{"formula": "Heusler SnTiCo2", "case": "elements: metals", "xc": "r2SCAN", "ΔE for the lowest-energy site swap of two unlike atoms [eV]": 2.23}
{"formula": "triclinic ZrTmCsSe4", "sg": "No. 2", "case": "elements: metals", "xc": "r²SCAN+rVV10", "ΔE for the lowest-energy site swap of two unlike atoms [eV]": 0.09}
{"formula": "trigonal Be2HfC2", "sg": "No. 164", "case": "elements: metals", "xc": "r2SCAN", "ΔE for the lowest-energy site swap of two unlike atoms [eV]": 5.64}
{"formula": "CsGaPo2", "sg": "I4/mcm", "case": "elements: metals", "xc": "HSE06", "remark": "another defect is cheaper", "ΔE for the lowest-energy site swap of two unlike atoms [eV]": 3.08}
{"formula": "trigonal Al2SrC2", "sg": "No. 164", "case": "elements: metals", "xc": "r2SCAN", "ΔE for the lowest-energy site swap of two unlike atoms [eV]": 5.75}
{"formula": "hexagonal GaPtFe", "sg": "No. 194", "case": "elements: metals", "xc": "r2SCAN", "ΔE for the lowest-energy site swap of two unlike atoms [eV]": 0.62}
{"formula": "trigonal Rh7La8", "sg": "No. 164", "case": "elements: metals", "xc": "r2SCAN", "remark": "another defect is cheaper", "ΔE for the lowest-energy site swap of two unlike atoms [eV]": 5.31}
{"formula": "orthorhombic Pt13Ni3", "sg": "No. 38", "xc": "r2SCAN", "ΔE for the lowest-energy site swap of two unlike atoms [eV]": -0.14}
{"formula": "K2ZnHfSeS3", "sg": "Cm", "case": "elements: metals", "xc": "r2SCAN", "ΔE for the lowest-energy site swap of two unlike atoms [eV]": 1.86}
{"formula": "rhombohedral Co17Y2", "sg": "No. 166", "case": "elements: metals", "xc": "r2SCAN", "ΔE for the lowest-energy site swap of two unlike atoms [eV]": 2.05}
{"formula": "monoclinic Gd2Sr21O24", "sg": "No. 10", "case": "elements: metals", "xc": "r2SCAN", "ΔE for the lowest-energy site swap of two unlike atoms [eV]": 0.13}
{"formula": "cubic IrSrAs", "sg": "No. 198", "case": "elements: metals", "xc": "r2SCAN", "ΔE for the lowest-energy site swap of two unlike atoms [eV]": 2.25}
{"formula": "orthorhombic RhScSi", "sg": "No. 62", "case": "elements: metals", "xc": "r2SCAN", "ΔE for the lowest-energy site swap of two unlike atoms [eV]": 2.85}
{"formula": "cubic GaWCo2", "sg": "No. 225", "case": "elements: metals", "xc": "r2SCAN", "ΔE for the lowest-energy site swap of two unlike atoms [eV]": -0.57}
{"formula": "orthorhombic W3TeS5", "sg": "No. 62", "xc": "r2SCAN", "ΔE for the lowest-energy site swap of two unlike atoms [eV]": 8.78}
{"formula": "KAgZrSeS2", "sg": "P21/m", "case": "elements: metals", "xc": "r2SCAN", "remark": "another defect is cheaper", "ΔE for the lowest-energy site swap of two unlike atoms [eV]": 1.54}
{"formula": "orthorhombic NiSc3", "sg": "No. 63", "case": "elements: metals", "xc": "r2SCAN", "ΔE for the lowest-energy site swap of two unlike atoms [eV]": 1.36}
{"formula": "tetragonal InNi5Co2", "sg": "No. 139", "case": "elements: metals", "xc": "r2SCAN", "ΔE for the lowest-energy site swap of two unlike atoms [eV]": 0.17}
{"formula": "ThOs2P2", "sg": "P4/nmm", "xc": "r2SCAN", "remark": "another defect is cheaper", "ΔE for the lowest-energy site swap of two unlike atoms [eV]": 5.84}
{"formula": "orthorhombic W2Te3Se", "sg": "No. 64", "case": "elements: metals", "xc": "r²SCAN+rVV10", "ΔE for the lowest-energy site swap of two unlike atoms [eV]": 6.42}
{"formula": "D019 PtCo3", "xc": "r2SCAN", "ΔE for the lowest-energy site swap of two unlike atoms [eV]": 0.81}
{"formula": "CuGaO2", "sg": "Pna21", "xc": "r2SCAN", "ΔE for the lowest-energy site swap of two unlike atoms [eV]": 0.50}
{"formula": "β-molybdenum digermanide", "sg": "No. 139", "case": "elements: metals", "xc": "r2SCAN", "ΔE for the lowest-energy site swap of two unlike atoms [eV]": 4.57}
{"formula": "tetragonal WTaCsO6", "sg": "No. 91", "case": "elements: metals", "xc": "r2SCAN", "ΔE for the lowest-energy site swap of two unlike atoms [eV]": -0.03}
{"formula": "triclinic manganese aluminum", "sg": "No. 2", "case": "elements: metals", "xc": "r2SCAN", "ΔE for the lowest-energy site swap of two unlike atoms [eV]": 0.14}
{"formula": "orthorhombic gadolinium titanium tantalate", "sg": "No. 30", "case": "elements: metals", "xc": "r2SCAN", "ΔE for the lowest-energy site swap of two unlike atoms [eV]": 0.13}
{"formula": "orthorhombic GaCoMn2", "sg": "No. 44", "xc": "r2SCAN", "ΔE for the lowest-energy site swap of two unlike atoms [eV]": 0.51}
{"formula": "orthorhombic GaMn5", "sg": "No. 65", "xc": "r2SCAN", "ΔE for the lowest-energy site swap of two unlike atoms [eV]": 0.47}
{"formula": "B2 AlIr", "sg": "No. 221", "case": "elements: metals", "xc": "r2SCAN", "ΔE for the lowest-energy site swap of two unlike atoms [eV]": 4.10}
{"formula": "monoclinic Co2Fe8Si", "sg": "No. 12", "xc": "r2SCAN", "ΔE for the lowest-energy site swap of two unlike atoms [eV]": -0.54}
{"formula": "W2TeSe3", "sg": "P63/mmc", "xc": "r²SCAN+rVV10", "ΔE for the lowest-energy site swap of two unlike atoms [eV]": 7.77}
{"formula": "hexagonal Nb5Ge4", "sg": "No. 193", "case": "elements: metals", "xc": "r2SCAN", "ΔE for the lowest-energy site swap of two unlike atoms [eV]": 2.71}